Computed values

- barium titanate [Amm2], +4.5% [010]/[001] shear strain: HSE (remark: doubtful: the cell may not be fully relaxed) calculated smallest direct gap 3.875 eV [experiment: unstrained BaTiO3 (P4mm): smallest direct gap 3.05 eV (298 K, optical absorption)]
- NaYSeTe [I212121], -1.6% (001) biaxial strain: HSEsol calculated smallest direct gap 3.288 eV
- BaCaBO3F [P-6]: r²SCAN calculated smallest direct gap 3.955 eV
- B2NP [I-42d], -1% uniaxial strain along [100]: M06-SX calculated smallest direct gap 3.378 eV
- NaHgBiS4 [I-4]: mTASK calculated smallest direct gap 1.631 eV
- NaCdIrH6 [F-43m], at p = 5 GPa: HLE17 calculated smallest direct gap 4.485 eV
- BaSn3Te4 [Cmmm]: PBE0 calculated smallest direct gap 1.132 eV
- CdHgZn4S6 [P3m1]: r2SCANh calculated smallest direct gap 1.799 eV